Computed values

Task: estimate the HSE06 on r2SCAN+rVV10 geometries result for the 180° domain wall on (10-10) in wurtzite MgTe (the zigzag inversion boundary IDB*, at +3% biaxial strain across the polar axis) (remark: not checked against measurements).
Answer: wall energy 46.9 mJ/m² and domain-wall migration barrier per unit area 120.0 mJ/m²

Task: estimate the r2SCAN-D4//ωB97X-D3(BJ) result for gaseous NbCl5(AsH3) (name: (arsine)pentachloroniobium) (remark: not checked against measurements; DFT may falsely share the charge between the ion's pieces).
Answer: adiabatic IE to a weakly bound cationic complex of fragments 8.97 eV

Q: What does r2SCAN with HSE06 band edges give for a S substitutional on O (S_O) in B1 magnesium oxide (remark: a further charge may be stable)?
A: The most positive thermodynamically stable charge state is 1 e and the lowest stable charge state is 0.00 e.

Q: What does transition-state theory on rev-vdW-DF2//r2SCAN+rVV10 give for the reaction [C2H6N]* + Ru(PhEt)(Et-chd) → [C2H6N]Ru(PhEt)* + Et-chd (Ru(PhEt)(Et-chd) = (1-ethyl-1,4-cyclohexadiene)(ethylbenzene)ruthenium) at a full inhibitor layer of bis(dimethylamino)dimethylsilane (bound by SiMe2(NMe2)2 → SiC4H12N* + C2H6N*; 1.1 per nm²) on clean TiN (100) facet (10 Pa gas pressure, 1.78 nm² cell) (remark: not checked against measurements; a spectator ligand has slipped on or left its metal; from a constrained structure, not a true saddle; its electronic state is in doubt; with estimated vibrations)?
A: The log10 of the site-normalized net reaction rate in s⁻¹ at 150 °C, with competing channels neglected is -31.2, the log10 of the site-normalized net reaction rate in s⁻¹ at 250 °C, with competing channels neglected is -25.5 and the log10 of the site-normalized net reaction rate in s⁻¹ at 350 °C, with competing channels neglected is -21.6.

Task: estimate the r2SCAN with HSE06 band edges + a polaron self-interaction correction result for the As interstitial (As_i) in rutile titanium dioxide in P42/mnm (remark: a lower state may be missing; a charge may not be stable; the host's gap is unsure).
Answer: charge-state transition level (+1/0) referenced to the VBM 3.28 eV and charge-state transition level (+1/0) under the CBM 0.10 eV

Q: What does r2SCAN+rVV10 give for EtNH2 adsorbed on bare CoSi2(111), ending in a Si-Co-Si trilayer (coverage 0.91 per nm², intact)?
A: The net Bader charge of the adsorbate is 0.00 e and the adsorption-induced work function change is -1.32 eV.

Task: estimate the B2GP-PLYP-D3(BJ)//ωB97X-D3(BJ) result for the gas-phase dissociative ionization e⁻ + Mo(NtBu)Cl2 → MoCl2⁺ + NtBu + 2 e⁻ (remark: not checked against measurements).
Answer: thermodynamic energy threshold E_thr at 0 K 13.85 eV

Task: estimate the r2SCAN-D4//ωB97X-D3(BJ) result for the gas-phase dissociative ionization e⁻ + In(iPr)2 → In(iPr)⁺ + iPr + 2 e⁻ (remark: not checked against measurements).
Answer: thermodynamic energy threshold E_thr at 0 K 7.17 eV

Task: estimate the ωB97M-V//ωB97X-D3(BJ) result for dissociative electron attachment to gas-phase ZrClBr2 yielding ZrBr2⁻ + Cl (remark: not checked against measurements; a ground state's spin is unsure).
Answer: thermodynamic energy threshold E_thr at 0 K 3.60 eV

Q: What does r2SCAN + spin-orbit coupling give for tetragonal Pt2CuIn in P4/mmm (remark: not checked against measurements)?
A: The (ħω_p,a)² is 18.9 eV² and the (ħω_p,c)² is 35.0 eV².

Q: What does ωB97M-V/SMD//B3LYP-D4 with no outer waters give for the aqueous conversion of [Ce(HSO4)(H2O)7]²⁺ (square antiprismatic, doublet, ligand bound by 1 sulfuryl O, protonated at sulfuryl O) to [Ce(HSO4)(H2O)7]²⁺ (capped square antiprismatic, doublet, ligand bound by 2 sulfuryl O, protonated at sulfuryl O) (ligand, in any protonation state: sulfate) (remark: not checked against measurements)?
A: The ΔG°(25 °C) is 3.3 kJ mol⁻¹.

Task: estimate the r²SCAN result for an O vacancy in a stack of amorphous Al2O3 sandwiched between Mo(110) electrodes, with an excess of 6.2 O per nm² (within the amorphous Al2O3 layer, d = 5.9 Å from the electrode's outermost plane, interface 2, 3 Al neighbours, 8.9×10¹³ cm^-2) (remark: one site in one model; not checked against measurements).
Answer: ΔE_f at the gate-electrode Fermi level, O2 molecules as reference 6.72 eV, energy to transfer this site's O into an inner interstitial site of the electrode (negative if energetically favourable) 5.58 eV and energy cost of taking O from this site to the nearer interface (negative = energy gain) 2.61 eV

Task: estimate the B2GP-PLYP-D3(BJ)//ωB97X-D3(BJ) result for the gas-phase ion-pair formation e⁻ + Te(SiH3)Cl → TeCl⁻ + SiH3⁺ + e⁻ (remark: not checked against measurements).
Answer: thermodynamic energy threshold E_thr at 0 K 8.27 eV

Q: What does ωB97X-D3(BJ) give for gaseous AlI3⁻ (doublet, anion of: aluminium triiodide)?
A: The mode 1 harmonic frequency (6 modes sorted low to high) is 54 1/cm, the mode 2 harmonic frequency (6 modes sorted low to high) is 55 1/cm, the mode 3 harmonic frequency (6 modes sorted low to high) is 89 1/cm, the mode 4 harmonic frequency (6 modes sorted low to high) is 257 1/cm, the mode 5 harmonic frequency (6 modes sorted low to high) is 333 1/cm and the mode 6 harmonic frequency (6 modes sorted low to high) is 333 1/cm.

Task: estimate the RPBE + defect scattering theory result for O substituting for Co in an off-center position in cubic cobalt monosilicide in P213 (remark: not checked against measurements; only the initial slope, as a whole at.% may add far less; may not be converged with the cell's size; it's magnetic in only some functionals).
Answer: dilute-limit defect resistivity per at.% 1070 μΩ cm per at.%

Task: estimate the r2SCAN+rVV10 result for the reaction Si-O + H2O → Si-OH + H-O of one molecule with one Si-O bond in amorphous SiO2 with one OH group to six Si (modelled as Si36O75H6) (at one 1.62 Å bond picked as typical, with the attacked Si bonded to 4 O, and the leaving O to 2 Si at an angle of 131° to the bond, in the product) (remark: the glass is a bond-switching model).
Answer: attacked-Si Bader charge 3.27 e, QTAIM charge of the leaving O atom -1.49 e, QTAIM charge of the molecule's O atom -1.45 e and partial charge (Bader) on the transferred H 0.68 e